| Compound | Case | Theory | Remark | Result |
|---|---|---|---|---|
| hydroxylated α-cristobalite SiO₂(101) (single silanols, 4.9 OH/nm²) | band of the C-H stretch of CH bonded to two C and Hf (8 modes per cell) at the reacting site after the step O-H* + Hf(MeCp)2Me(OMe) → O-Hf(MeCp)2Me* + MeOH, 1.6 nm² supercell | r2SCAN+rVV10 | such values missed their lab check in r2SCAN+rVV10; the product may have lower forms | minimum harmonic wavenumber among the band's modes 3201 cm⁻¹; ω_harm (highest mode of the band) 3235 cm⁻¹; harmonic wavenumber for polarization perpendicular to the surface 3224 cm⁻¹; harmonic vibrational wavenumber for polarisation in the surface plane 3219 cm⁻¹ |
| β-Si₃N₄(0001) with 6.0 NH₂/nm² and 6.0 NH/nm² | band of the Si-N stretch of NH2 bonded to Si (3 modes per cell) at the reacting site after the step N-H* + HfBr4 → N-HfBr3* + HBr, 1.5 nm² supercell | r2SCAN+rVV10 | such values missed their lab check in r2SCAN+rVV10; the product may have lower forms; less sure, as it couples to atoms that were held | minimum harmonic wavenumber among the band's modes 836 cm⁻¹; ω_harm (highest mode of the band) 862 cm⁻¹ |